ωB97X-D3(BJ) predicts that the product complex of the gas-phase ligand exchange NbH2Cl3 + AlH3 → NbH3Cl2 + AlH2Cl (singlet) has an aluminum–chlorine distance for the bond that the reaction forms of 2.16 angstrom and a Mayer bond order (MBO) of the Al–Cl bond created during the reaction of 0.95.
ωB97X-D3(BJ) predicts that an intermediate in the gas-phase ligand metathesis Ni(CH3)Cl + Al(CH3)3 → Ni(CH3)2 + Al(CH3)2Cl (triplet, with both the old and the new bonds) has an aluminum–chlorine distance for the bond that the reaction forms of 2.27 angstrom and a Mayer bond order (MBO) of the Al–Cl bond created during the reaction of 0.67.